optB88-vdW//rev-vdW-DF2 predicts that H2 on CO/Ir(111) at a precoverage of 7.8 CO/nm² (periodic surface cell of 1.03 square nanometres) (remark: the same calculation in rev-vdW-DF2 missed its lab check on clean surfaces) has a surface binding energy of the adsorbate, Eb (negative if bound) of -0.08 eV and a coverage-induced change in adsorption energy from the clean surface (positive if weaker) of -0.02 eV.

HSE06 + transition-state theory with a kT/h prefactor predicts that V_O defect in the interface region of a-La2O3 on a-SiO2 (1.2 Å into the amorphous SiO2 from interface 1, total charge +1, reaction: Si-H-Si → Si-Si + H on a nearby anion) (remark: one path at one site in one model; not checked against measurements) has a base-10 logarithm of the zero-point-corrected forward rate in s⁻¹ at 125 °C of -11.8 and a base-10 logarithm of the zero-point-corrected forward rate in s⁻¹ at 400 °C of -1.5.